DFT results

| Formula | Space group | System | Theory | Result |
|---|---|---|---|---|
| YAl3N4 | Cmmm, No. 65 | +3% biaxial strain in the (001) plane | PBE | elastic strain energy 26.76 meV/atom; ⟨σ∥⟩ (tension positive) 13.62 GPa |
| TaW3Ag | Cm, No. 8 | +1% uniaxial strain along [001] | PBEsol | elastic strain energy 1.721 meV/atom; applied uniaxial stress (σ > 0 for tension) 3.421 GPa |
| Ag4PdNiSn2 | Pm, No. 6 | +3% biaxial strain in the (001) plane, other dimensions held | SevenNet-0 (machine-learned potential) | elastic strain energy 17.00 meV/atom; ⟨σ∥⟩ (tension positive) 4.572 GPa |
| Ba6SiGeO10 | I-42m, No. 121 | +0.5% biaxial strain in the (110) plane | MACE-MPA-0 (machine-learned potential) | elastic strain energy 0.350 meV/atom; ⟨σ∥⟩ (tension positive) 0.622 GPa |
| Ga3PAsSb | Imm2, No. 44 | -1.2% uniaxial strain along [001] | PBEsol | elastic strain energy 0.826 meV/atom; applied uniaxial stress (σ > 0 for tension) -0.870 GPa |
| PtNiGe | Pm | +1.6% biaxial strain in the (010) plane, other dimensions held | PET-OMat-S (machine-learned potential) | elastic strain energy 6.938 meV/atom; ⟨σ∥⟩ (tension positive) 4.573 GPa |
| Mo6NiRh | Pm-3, No. 200 | +2% biaxial strain in the (110) plane | PET-OMAD-S (machine-learned potential) | elastic strain energy 12.85 meV/atom; ⟨σ∥⟩ (tension positive) 6.931 GPa |
| SbVBr8 | P2, No. 3 | -4.5% biaxial strain in the (010) plane, other dimensions held | PBE+D3(BJ) | elastic strain energy 14.94 meV/atom; ⟨σ∥⟩ (tension positive) -2.021 GPa |
| NbO2 | I41/amd | -0.5% uniaxial strain along [110] | PET-MAD-S 1.6 (machine-learned potential) | elastic strain energy 0.199 meV/atom; applied uniaxial stress (σ > 0 for tension) -1.091 GPa |
| BaPbSn2O6 | Amm2, No. 38 | +2% biaxial strain in the (001) plane | SevenNet-l3i5 (machine-learned potential) | elastic strain energy 9.400 meV/atom; ⟨σ∥⟩ (tension positive) 5.026 GPa |
| InGa4AlP6 | R3 | -1% biaxial strain in the (0001) plane | PBEsol | elastic strain energy 2.519 meV/atom; ⟨σ∥⟩ (tension positive) -1.935 GPa |
| Ta2NbN3 | Imm2, No. 44 | -1.5% uniaxial strain along [010] | PET-MAD-S 1.6 (machine-learned potential) | elastic strain energy 5.020 meV/atom; applied uniaxial stress (σ > 0 for tension) -10.16 GPa |
| In5Al2N7 | C2, No. 5 | +1.6% biaxial strain in the (001) plane, other dimensions held | GFN1-xTB (tight binding) | elastic strain energy 4.483 meV/atom; ⟨σ∥⟩ (tension positive) 2.744 GPa |
| altaite (PbTe) | - | +1.5% uniaxial strain along [001], other dimensions held | PW91 | elastic strain energy 2.347 meV/atom; applied uniaxial stress (σ > 0 for tension) 1.457 GPa |
| Cd2SSe | P3m1, No. 156 | +2.4% biaxial strain in the (10-10) plane | Stillinger-Weber (force field) | elastic strain energy 10.89 meV/atom; ⟨σ∥⟩ (tension positive) 2.696 GPa |
| TiNbCN | Cm | +0.75% biaxial strain in the (001) plane | PET-MAD-S 1.6 (machine-learned potential) | elastic strain energy 1.650 meV/atom; ⟨σ∥⟩ (tension positive) 3.352 GPa |